- BaIrGeO6 in P312: MACE-MPA-0 (machine-learned potential) ΔHf -1.7 eV/atom
- AlCo2Cu5 in C2/m: PET-OMat-S (machine-learned potential) ΔHf 0.0 eV/atom
- C18H10Cl2Bi2 in P2_1/c: vdW-DF3-opt2 (remark: doubtful: it includes the strain energy of another functional's geometry) ΔHf 0.1 eV/atom
- Cu3HgZn in C2/c: r2SCAN+SOC (remark: doubtful: it includes the strain energy of another functional's geometry) ΔHf 0.0 eV/atom
- ordered Zr0.375Hf0.625Si in Pm: DFT-PBEsol ΔHf -0.9 eV/atom
- ZnGeN2 in R-3m: rSCAN (remark: doubtful: it includes the strain energy of another functional's geometry) ΔHf 0.7 eV/atom
- CdHg3Zn4Se8 in P3m1: r2SCAN+SOC (remark: doubtful: it includes the strain energy of another functional's geometry) ΔHf -0.6 eV/atom
- La4Y2Ge3Se3 in C2/m: DFT-PBEsol ΔHf -1.4 eV/atom
- InScGe2O7 in C2/m: MACE-MPA-0 (machine-learned potential) ΔHf -2.2 eV/atom
- C7H4Br2Se in P2_1/m: r2SCAN+rVV10 ΔHf 0.1 eV/atom
- FePt6Au in I4/mmm: BEEF-vdW (remark: doubtful: it includes the strain energy of another functional's geometry) ΔHf 0.0 eV/atom
- L12 Ni3Fe in Pm-3m: PET-OMat-S (machine-learned potential) ΔHf -0.1 eV/atom
- Al6As5Sb in P3m1: DFT-r2SCAN ΔHf -0.5 eV/atom
- InGa4AlP6 in Pmm2: DFT-PBEsol ΔHf -0.4 eV/atom
- Li5PTe in P4/mmm: DFT-HSE06 ΔHf -0.9 eV/atom
- Ru2Co5 in R-3m: SevenNet-0 (machine-learned potential) ΔHf 0.1 eV/atom
- Zn3SnS4 in Pm-3m: PET-MAD-S 1.6 (machine-learned potential) ΔHf -0.6 eV/atom
- La4ZnPdN4 in Cmmm: DFT (LDA) (remark: doubtful: it includes the strain energy of another functional's geometry) ΔHf -1.3 eV/atom
- BaNbP2 in R-3m: DFT-HSE06 (remark: doubtful: it includes the strain energy of another functional's geometry) ΔHf -0.9 eV/atom
- CaVIrGe2 in I-4m2: DFT-PBEsol ΔHf -0.5 eV/atom
- NiAg2Cu4 in R3m: optPBE-vdW (remark: doubtful: it includes the strain energy of another functional's geometry) ΔHf 0.1 eV/atom
- Rb2TeAt6 in I4/m: DFT-r2SCAN ΔHf -1.0 eV/atom
- MgZr3C in Pm-3m: PET-MAD-S 1.6 (machine-learned potential) ΔHf -0.4 eV/atom
- Nb2Pd2GeSi in Pmc21: r2SCAN+D3(BJ)-ATM (remark: doubtful: it includes the strain energy of another functional's geometry) ΔHf -0.6 eV/atom